DFT results

Formula & Space group & Theory & Result \\
\hline
monoclinic CeCl8Cu3 & C2/m & r2SCAN+rVV10 & formation energy -1.35 eV/atom \\
monoclinic O4TaY & P21/c & r2SCAN + spin-orbit coupling & valence-band spin splitting 0.00 meV; coefficient α of the SOC-induced valence-band spin splitting 0.00 eV Å; conduction-band spin splitting 0.00 meV; linear spin-splitting coefficient of the conduction band 0.00 eV Å \\